With PBEsol + spin-orbit coupling, we obtain for NiIr2 [Immm] a plasma energy ħω_p of 5.7 eV, an rms Fermi velocity of 0.40 ×10⁶ m/s, a logarithmic average phonon frequency ω_log of 19 meV, a λ-weighted rms phonon frequency √⟨ω²⟩ of 20 meV, a λ⟨ω²⟩ of 140 meV² and a phonon energy at 50% of the integrated e-ph coupling strength λ of 19 meV.

With DFT-r2SCAN, we obtain for LiTbCu2P2 [P-3m1] a plasma energy ħω_p of 2.0 eV, an rms Fermi velocity of 0.64 ×10⁶ m/s, a logarithmic average phonon frequency ω_log of 16 meV, a λ-weighted rms phonon frequency √⟨ω²⟩ of 22 meV, a λ⟨ω²⟩ of 61 meV² and a phonon energy at 50% of the integrated e-ph coupling strength λ of 15 meV.